Computed values

Compound	Symmetry	System	Theory	Remark	Mean Fermi velocity [×10⁵ m/s]
hexagonal barium molybdenum selenide BaMo3Se3	No. 176	r2SCAN lattice parameters and atomic positions	r2SCAN	-	5.23
orthorhombic La2Zn5Sn intermetallic	No. 63	r²SCAN geometry, a < c < b setting	PBEsol	-	3.80
orthorhombic copper sulfide CuS2	No. 58	r²SCAN geometry, c < a < b setting	PBEsol	-	6.11
Laves phase RbBi2	-	r2SCAN lattice parameters and atomic positions	LAK	without dispersion, so weakly bound layers or chains may lie too far apart	12.4
orthorhombic OsB2	No. 59	r²SCAN geometry, a < c < b setting	r2SCAN	-	6.82
tetragonal lanthanum ruthenium phosphide LaRu2P2	No. 139	r2SCAN lattice parameters and atomic positions	PBEsol	-	5.03
BiRe2O6	C2/c	r2SCAN structure, axes b < c < a	HSE06	-	4.34
Ca5Ge3	I4/mcm	r2SCAN structure	r²SCAN with spin–orbit coupling	the structure isn't fully relaxed; its Fermi surface is small, so slight doping could change this greatly	2.31